Computed values

Formula; Case; Functional; Remark; Result
gaseous B(iPr)3; -; PBE0-D3(BJ); -; "dipole moment 0.00 D; energy of the highest occupied molecular orbital -7.51 eV; calculated E_LUMO − E_HOMO 7.05 eV; zero-point vibrational energy (ZPVE) 749.3 kJ/mol; entropy at 298 K and standard pressure 473 J/(mol K); harmonic wavenumber of the most intense infrared absorption 3029 1/cm"
gaseous Pd(dmae)2; dmae: 2-dimethylaminoethoxo; PBE0-D3(BJ); -; "dipole moment 0.44 D; energy of the highest occupied molecular orbital -5.18 eV; calculated E_LUMO − E_HOMO 4.89 eV; zero-point vibrational energy (ZPVE) 765.0 kJ/mol; entropy at 298 K and standard pressure 496 J/(mol K); harmonic wavenumber of the most intense infrared absorption 3015 1/cm"
gaseous BMe2Ph; -; PBE0-D3(BJ); -; "dipole moment 0.45 D; energy of the highest occupied molecular orbital -7.34 eV; calculated E_LUMO − E_HOMO 5.94 eV; zero-point vibrational energy (ZPVE) 442.0 kJ/mol; entropy at 298 K and standard pressure 392 J/(mol K); harmonic wavenumber of the most intense infrared absorption 1321 1/cm"
gaseous Pt(MeCp)HMe2; -; PBE0-D3(BJ); -; "dipole moment 1.98 D; energy of the highest occupied molecular orbital -6.33 eV; calculated E_LUMO − E_HOMO 5.94 eV; zero-point vibrational energy (ZPVE) 509.5 kJ/mol; entropy at 298 K and standard pressure 449 J/(mol K); harmonic wavenumber of the most intense infrared absorption 2371 1/cm"
an isolated pair of neutral P and Te atoms; lowest electronic state found, positive if the Te end is positive; scalar-relativistic r2SCAN; -; "dipole moment function μ(R) at R = 0.25 Å 4.17 D; dipole moment function μ(R) at R = 0.3 Å 4.55 D; dipole moment function μ(R) at R = 0.35 Å 4.09 D; dipole moment function μ(R) at R = 0.4 Å 1.14 D; dipole moment function μ(R) at R = 0.45 Å -2.36 D; dipole moment function μ(R) at R = 0.5 Å -1.61 D"
isolated neutral Os–Pt atom pair; sign convention: + for a positive Pt end, state: lowest found; scalar-relativistic r2SCAN; -; "dipole moment function μ(R) at R = 0.45 Å -0.72 D; dipole moment function μ(R) at R = 0.5 Å -0.97 D; dipole moment function μ(R) at R = 0.6 Å -2.17 D; dipole moment function μ(R) at R = 0.7 Å 0.38 D; dipole moment function μ(R) at R = 0.8 Å -1.70 D; dipole moment function μ(R) at R = 0.9 Å -1.24 D"
an isolated pair of neutral Zn and Y atoms; lowest electronic state found, positive if the Y end is positive; scalar-relativistic r2SCAN; -; "dipole moment function μ(R) at R = 0.6 Å 3.87 D; dipole moment function μ(R) at R = 0.7 Å 4.40 D; dipole moment function μ(R) at R = 0.8 Å 4.93 D; dipole moment function μ(R) at R = 0.9 Å 5.41 D; dipole moment function μ(R) at R = 1 Å 5.77 D; dipole moment function μ(R) at R = 1.1 Å 5.97 D"
isolated neutral W–Ir atom pair; sign convention: + for a positive Ir end, state: lowest found; scalar-relativistic r2SCAN; -; "dipole moment function μ(R) at R = 1 Å -1.70 D; dipole moment function μ(R) at R = 1.1 Å -2.35 D; dipole moment function μ(R) at R = 1.2 Å -1.30 D; dipole moment function μ(R) at R = 1.3 Å -0.82 D; dipole moment function μ(R) at R = 1.4 Å -0.78 D; dipole moment function μ(R) at R = 1.5 Å -0.82 D"
gaseous SnH3(NHtBu); -; PBE0-D3(BJ); -; "dipole moment 0.76 D; energy of the highest occupied molecular orbital -6.46 eV; calculated E_LUMO − E_HOMO 6.14 eV; zero-point vibrational energy (ZPVE) 414.7 kJ/mol; entropy at 298 K and standard pressure 401 J/(mol K); harmonic wavenumber of the most intense infrared absorption 1945 1/cm"
isolated neutral Ca–Br atom pair; sign convention: + for a positive Br end, state: lowest found; scalar-relativistic r2SCAN; -; "dipole moment function μ(R) at R = 0.25 Å 0.83 D; dipole moment function μ(R) at R = 0.3 Å 0.76 D; dipole moment function μ(R) at R = 0.35 Å 0.38 D; dipole moment function μ(R) at R = 0.4 Å 0.93 D; dipole moment function μ(R) at R = 0.45 Å -1.36 D; dipole moment function μ(R) at R = 0.5 Å -1.60 D"
gaseous [V(vinyl)4]2; -; PBE0-D3(BJ); "a ground state's spin is unsure; a species has a lower, rearranged form"; "dipole moment 1.12 D; energy of the highest occupied molecular orbital -5.94 eV; calculated E_LUMO − E_HOMO 3.06 eV; zero-point vibrational energy (ZPVE) 873.5 kJ/mol; entropy at 298 K and standard pressure 722 J/(mol K); harmonic wavenumber of the most intense infrared absorption 497 1/cm"
gaseous Ti(NMe2)3(OH); -; PBE0-D3(BJ); -; "dipole moment 1.07 D; energy of the highest occupied molecular orbital -5.94 eV; calculated E_LUMO − E_HOMO 5.53 eV; zero-point vibrational energy (ZPVE) 675.5 kJ/mol; entropy at 298 K and standard pressure 562 J/(mol K); harmonic wavenumber of the most intense infrared absorption 2970 1/cm"
gaseous WCl5Br; -; PBE0-D3(BJ); -; "dipole moment 0.29 D; energy of the highest occupied molecular orbital -8.76 eV; calculated E_LUMO − E_HOMO 3.63 eV; zero-point vibrational energy (ZPVE) 20.1 kJ/mol; entropy at 298 K and standard pressure 439 J/(mol K); harmonic wavenumber of the most intense infrared absorption 374 1/cm"
an isolated pair of neutral Ne and P atoms; lowest electronic state found, positive if the P end is positive; scalar-relativistic r2SCAN; -; "dipole moment function μ(R) at R = 0.1 Å 3.67 D; dipole moment function μ(R) at R = 0.125 Å 3.13 D; dipole moment function μ(R) at R = 0.15 Å 2.63 D; dipole moment function μ(R) at R = 0.2 Å 1.90 D; dipole moment function μ(R) at R = 0.25 Å 1.52 D; dipole moment function μ(R) at R = 0.3 Å 1.41 D"
gaseous GeCl3(dmp); dmp: 3-dimethylaminopropyl; PBE0-D3(BJ); -; "dipole moment 5.05 D; energy of the highest occupied molecular orbital -7.07 eV; calculated E_LUMO − E_HOMO 5.91 eV; zero-point vibrational energy (ZPVE) 455.5 kJ/mol; entropy at 298 K and standard pressure 490 J/(mol K); harmonic wavenumber of the most intense infrared absorption 2976 1/cm"
an isolated pair of neutral Li and Ti atoms; lowest electronic state found, positive if the Ti end is positive; scalar-relativistic r2SCAN; -; "dipole moment function μ(R) at R = 0.3 Å 0.25 D; dipole moment function μ(R) at R = 0.35 Å 0.25 D; dipole moment function μ(R) at R = 0.4 Å 0.26 D; dipole moment function μ(R) at R = 0.45 Å 0.26 D; dipole moment function μ(R) at R = 0.5 Å 0.28 D; dipole moment function μ(R) at R = 0.6 Å 2.84 D"
isolated neutral Cu–Cs atom pair; sign convention: + for a positive Cs end, state: lowest found; scalar-relativistic r2SCAN; -; "dipole moment function μ(R) at R = 1.4 Å 6.08 D; dipole moment function μ(R) at R = 1.5 Å 6.28 D; dipole moment function μ(R) at R = 1.6 Å 6.41 D; dipole moment function μ(R) at R = 1.8 Å 6.55 D; dipole moment function μ(R) at R = 2 Å 6.66 D; dipole moment function μ(R) at R = 2.2 Å 6.85 D"
gaseous BBr3; from the crystal with space group P63/m, 2 formula units per primitive cell; rev-vdW-DF2; -; "dipole moment 0.00 D; lowest harmonic vibrational frequency 145 1/cm; B-Br bond length (avg.) 1.908 Å"
gaseous SiMe2(nBu); name: butyldimethylsilicon; ωB97M-V without VV10//ωB97X-D3(BJ); -; dipole moment 0.58 D
gaseous Co(MeCp)(CO)2; -; PBE0-D3(BJ); -; "dipole moment 2.86 D; energy of the highest occupied molecular orbital -6.00 eV; calculated E_LUMO − E_HOMO 5.15 eV; zero-point vibrational energy (ZPVE) 341.6 kJ/mol; entropy at 298 K and standard pressure 431 J/(mol K); harmonic wavenumber of the most intense infrared absorption 2131 1/cm"
gaseous MoHBr5; -; PBE0-D3(BJ); -; "dipole moment 0.87 D; energy of the highest occupied molecular orbital -7.51 eV; calculated E_LUMO − E_HOMO 2.50 eV; zero-point vibrational energy (ZPVE) 31.1 kJ/mol; entropy at 298 K and standard pressure 462 J/(mol K); harmonic wavenumber of the most intense infrared absorption 590 1/cm"
isolated neutral Tc–Ta atom pair; sign convention: + for a positive Ta end, state: lowest found; scalar-relativistic r2SCAN; -; "dipole moment function μ(R) at R = 0.8 Å -0.24 D; dipole moment function μ(R) at R = 0.9 Å 0.04 D; dipole moment function μ(R) at R = 1 Å 0.16 D; dipole moment function μ(R) at R = 1.1 Å 0.11 D; dipole moment function μ(R) at R = 1.2 Å 0.02 D; dipole moment function μ(R) at R = 1.3 Å -0.09 D"
isolated neutral Rb–Hf atom pair; sign convention: + for a positive Hf end, state: lowest found; scalar-relativistic r2SCAN; -; "dipole moment function μ(R) at R = 1.4 Å -0.80 D; dipole moment function μ(R) at R = 1.5 Å -1.14 D; dipole moment function μ(R) at R = 1.6 Å -1.51 D; dipole moment function μ(R) at R = 1.8 Å -2.49 D; dipole moment function μ(R) at R = 2 Å -3.72 D; dipole moment function μ(R) at R = 2.2 Å -5.04 D"
gaseous C3H12BN (SMILES [BH3-][N+](C)(C)C); from the crystal with space group R3m, 1 formula unit per primitive cell; rev-vdW-DF2; -; "dipole moment 4.94 D; lowest harmonic vibrational frequency 188 1/cm; B-N bond length (avg.) 1.640 Å"
gaseous InCl2(SMe); name: dichloro(methanethiolato)indium; ωB97M-V without VV10//ωB97X-D3(BJ); -; dipole moment 2.55 D
isolated neutral Ar–Ag atom pair; sign convention: + for a positive Ag end, state: lowest found; scalar-relativistic r2SCAN; -; "dipole moment function μ(R) at R = 0.25 Å 0.81 D; dipole moment function μ(R) at R = 0.3 Å -0.37 D; dipole moment function μ(R) at R = 0.35 Å -1.95 D; dipole moment function μ(R) at R = 0.4 Å -3.70 D; dipole moment function μ(R) at R = 0.45 Å -3.80 D; dipole moment function μ(R) at R = 0.5 Å -3.10 D"
isolated neutral Ne–Te atom pair; sign convention: + for a positive Te end, state: lowest found; scalar-relativistic r2SCAN; -; "dipole moment function μ(R) at R = 0.5 Å 2.49 D; dipole moment function μ(R) at R = 0.6 Å 1.73 D; dipole moment function μ(R) at R = 0.7 Å -1.88 D; dipole moment function μ(R) at R = 0.8 Å -4.98 D; dipole moment function μ(R) at R = 0.9 Å -4.09 D; dipole moment function μ(R) at R = 1 Å -4.03 D"
gaseous SnCl2(OtBu); name: (tert-butoxo)dichlorotin; ωB97M-V without VV10//ωB97X-D3(BJ); -; dipole moment 3.33 D
gaseous InMe3(SMe2); -; PBE0-D3(BJ); -; "dipole moment 3.55 D; energy of the highest occupied molecular orbital -6.55 eV; calculated E_LUMO − E_HOMO 6.15 eV; zero-point vibrational energy (ZPVE) 480.1 kJ/mol; entropy at 298 K and standard pressure 513 J/(mol K); harmonic wavenumber of the most intense infrared absorption 698 1/cm"
isolated neutral Zr–Rh atom pair; sign convention: + for a positive Rh end, state: lowest found; scalar-relativistic r2SCAN; -; "dipole moment function μ(R) at R = 1.3 Å -1.35 D; dipole moment function μ(R) at R = 1.4 Å -1.44 D; dipole moment function μ(R) at R = 1.5 Å -1.59 D; dipole moment function μ(R) at R = 1.6 Å -1.69 D; dipole moment function μ(R) at R = 1.8 Å -1.84 D; dipole moment function μ(R) at R = 2 Å -1.90 D"
gaseous MoO2(CH3O)Br; -; ωB97X-D3(BJ); -; dipole moment 3.60 D
gaseous Co2(CO)8; -; PBE0-D3(BJ); -; "dipole moment 0.00 D; energy of the highest occupied molecular orbital -7.13 eV; calculated E_LUMO − E_HOMO 4.78 eV; zero-point vibrational energy (ZPVE) 181.5 kJ/mol; entropy at 298 K and standard pressure 600 J/(mol K); harmonic wavenumber of the most intense infrared absorption 2140 1/cm"